Computed values

When neutral v<sub>O</sub> (next to 2 Cu and 1 Ru) in CuO<sub>4</sub>Ru [Pnc2, No. 30] (24-atom host supercell) is calculated with r2SCAN+rVV10, the average DOS within approximately ±0.4 eV of the Fermi level is 0.599 states/eV per atom.
When As<sub>Sb</sub> in Ca<sub>6</sub>NiSb<sub>2</sub> [P-62m, No. 189] (1 in every 12 substituted) is calculated with DFT (r2SCAN), the average DOS within approximately ±0.4 eV of the Fermi level is 0.548 states/eV per atom.